C₁₄H₉IN₂ (#2) was studied in r2SCAN+rVV10, where its C 2p orbital occupancy per atom equals 2.8, its barycentre of the filled part of the C 2p band referenced to the valence band edge Ev equals -5.08 eV, its H 1s orbital occupancy per atom equals 0.7, its barycentre of the filled part of the H 1s band referenced to the valence band edge Ev equals -6.11 eV, its N 2p orbital occupancy per atom equals 3.5 and its barycentre of the filled part of the N 2p band referenced to the valence band edge Ev equals -3.58 eV.